Calculated properties

Q: What does DFT (LDA) give for the (11-20) facet of Ni2AuInBi intermetallic (P3m1) (thickness t = 8.7 Å)?
A: The DOS within ~0.2 eV of E_F is 0.539 states/eV per atom.

Task: estimate the AM05 result for the (001) facet of VPtNi intermetallic (C2/c) (thickness t = 6.4 Å).
Answer: DOS within ~0.2 eV of E_F 0.923 states/eV per atom

Task: estimate the DFT-PBE result for the (11-20) facet of Ag2Cu2Al intermetallic (R3m) (thickness t = 7.0 Å) (remark: doubtful).
Answer: DOS within ~0.2 eV of E_F 0.245 states/eV per atom

Task: estimate the DFT-PBEsol result for a (010) surface slab of WMo2 intermetallic (film thickness ~9 Å, {110}-oriented with respect to the parent cubic axes, Re in place of the outermost Mo).
Answer: DOS within ~0.2 eV of E_F 0.929 states/eV per atom

Task: estimate the DFT-r2SCAN result for the (001) facet of cobalt nickel silicide (CoNi2Si6) (Immm) (thickness t = 22.9 Å).
Answer: DOS within ~0.2 eV of E_F 0.155 states/eV per atom

Task: estimate the PW91 result for a (001) surface slab of niobium (approx. thickness 10 Å, Ag instead of the outermost Nb).
Answer: DOS within ~0.2 eV of E_F 1.052 states/eV per atom

Q: What does DFT-PBE give for a (110) film of VB (about 8 Å thick, with Hf for the outermost V)?
A: The DOS within ~0.2 eV of E_F is 0.641 states/eV per atom, the spin polarisation near the Fermi level is 5.08 % and the maximum atom-resolved spin moment is 0.062 μB.

Task: estimate the DFT-PBE result for hafnium titanium silicide (HfTiSi2) (P21/m).
Answer: DOS within ~0.2 eV of E_F 0.267 states/eV per atom

Task: estimate the DFT-r2SCAN result for Sn2Si3C2Ge3(11-20) surface (R3m) (thickness t = 7.5 Å) (remark: doubtful: the average over energy may be far from the value at the Fermi level itself, and can even change the other way).
Answer: DOS within ~0.2 eV of E_F 0.233 states/eV per atom

Task: estimate the DFT (LDA) result for the (100) facet of CoPd intermetallic (Pmmn) (thickness t = 9.2 Å).
Answer: DOS within ~0.2 eV of E_F 1.104 states/eV per atom, spin polarisation near the Fermi level -69.02 % and maximum atom-resolved spin moment 2.042 μB

Task: estimate the DFT-PBE result for PTaC2(11-20) surface (R3m) (thickness t = 12.1 Å) (remark: doubtful: the cells may differ in a second way, such as a distortion that only some of them made, so their differences needn't come from the stated change).
Answer: DOS within ~0.2 eV of E_F 0.479 states/eV per atom

Q: What does DFT-PBE give for the (0001) surface of MoRu3 (P63/mmc) (6.5 Å film)?
A: The DOS within ~0.2 eV of E_F is 1.053 states/eV per atom.

Task: estimate the DFT (LDA) result for tungsten titanium silicide (WTiSi2) (P-6m2).
Answer: DOS within ~0.2 eV of E_F 0.436 states/eV per atom and average electron speed at the Fermi level 4.409 10⁵ m/s

Q: What does DFT-PBEsol give for tantalum carbide(11-20) surface (P63mc) (thickness t = 8.6 Å) (remark: doubtful: the average over energy may be far from the value at the Fermi level itself, and can even change the other way)?
A: The DOS within ~0.2 eV of E_F is 0.474 states/eV per atom.

Q: What does r2SCAN+rVV10 give for the (001) facet of Ni2Cu5 intermetallic (C2/m) (thickness t = 14.9 Å)?
A: The DOS within ~0.2 eV of E_F is 0.597 states/eV per atom.

Task: estimate the DFT-PBE result for ZrNbCN(11-20) surface (P3m1) (thickness t = 7.8 Å).
Answer: DOS within ~0.2 eV of E_F 0.555 states/eV per atom

Q: What does rev-vdW-DF2 give for a free-standing 2D crystal of NbSTe (R3m) (1-layer-thick film)?
A: The DOS within ~0.2 eV of E_F is 1.168 states/eV per atom.

Q: What does DFT-r2SCAN give for the (010) facet of hafnium titanium nitride (HfTiN2) (C2/m) (thickness t = 13.9 Å)?
A: The DOS within ~0.2 eV of E_F is 0.403 states/eV per atom.

Q: What does BLYP give for the (100) facet of lanthanum ruthenium silicide (LaRu2Si2) (I4/mmm) (thickness t = 8.4 Å)?
A: The DOS within ~0.2 eV of E_F is 0.721 states/eV per atom.

Q: What does DFT-r2SCAN give for a (110) surface slab of AgCuAl2 intermetallic (approx. thickness 8 Å, Au instead of the outermost Ag) (remark: doubtful)?
A: The DOS within ~0.2 eV of E_F is 0.331 states/eV per atom.

Q: What does DFT (LDA) give for the (11-20) facet of Ni2Al5 intermetallic (R-3m) (thickness t = 4.2 Å) (remark: doubtful)?
A: The DOS within ~0.2 eV of E_F is 0.617 states/eV per atom.

Q: What does DFT-r2SCAN give for hexagonal close-packed lanthanum(10-10) surface (thickness t = 12.7 Å)?
A: The DOS within ~0.2 eV of E_F is 1.734 states/eV per atom.

Q: What does DFT-r2SCAN give for vanadium (Im-3m)?
A: The DOS within ~0.2 eV of E_F is 1.693 states/eV per atom and the average electron speed at the Fermi level is 4.056 10⁵ m/s.

Q: What does vdW-DF-cx give for tetrapalladium sulfide(100) surface (P-421c) (thickness t = 10.4 Å)?
A: The DOS within ~0.2 eV of E_F is 0.847 states/eV per atom.

Task: estimate the DFT (LDA) result for pyrite palladium diselenide(001) surface (thickness t = 12.7 Å).
Answer: DOS within ~0.2 eV of E_F 0.471 states/eV per atom

Task: estimate the rev-vdW-DF2 result for a sheet of 1T-CrTe2 (P-3m1) (4 layers).
Answer: DOS within ~0.2 eV of E_F 0.551 states/eV per atom, spin polarisation near the Fermi level 51.40 % and maximum atom-resolved spin moment 2.698 μB

Task: estimate the DFT-PBE result for tantalum zirconium sulfide (TaZrS4) (P2/m).
Answer: DOS within ~0.2 eV of E_F 0.343 states/eV per atom

Q: What does DFT (LDA) give for lithium tantalum sulfide (LiTa2S4) (P-3m1)?
A: The DOS within ~0.2 eV of E_F is 0.390 states/eV per atom.

Task: estimate the PBEsol+D3(BJ) result for NaCl-type cadmium selenide(001) surface (thickness t = 14.3 Å) (remark: doubtful).
Answer: DOS within ~0.2 eV of E_F 0.180 states/eV per atom

Task: estimate the WC result for the (11-20) facet of tantalum niobium carbide (TaNbC2) (R-3m) (thickness t = 6.3 Å) (remark: doubtful).
Answer: DOS within ~0.2 eV of E_F 0.442 states/eV per atom

Task: estimate the DFT (LDA) result for a free-standing 2D crystal of copper tin sulfide (CuSnS2) (P4mm) (2 ML) (remark: doubtful).
Answer: DOS within ~0.2 eV of E_F 0.419 states/eV per atom

Q: What does DFT (LDA) give for a free-standing 2D crystal of niobium tungsten sulfide (NbWS4) (Cm) (1-layer-thick film)?
A: The DOS within ~0.2 eV of E_F is 0.485 states/eV per atom.